Computed values

| crystal | space group | case | theory | remark | initial-state contribution to the In 3d core-level shift relative to the perfect crystal [eV] |
|---|---|---|---|---|---|
| CuAu-I ordered InGaAs2 | P-4m2 | Be on Ga's site next to a vacancy of As, In and Ga in alternate (001) planes (the real alloy is mostly random), charge +2, atom: In with 3 As at 2.57 to 2.58 Å, 3.1 Å from the defect | r2SCAN ΔSCF | such values missed their lab check, which had only other elements; one k-point can split like atoms by about 0.3 eV | 0.99 |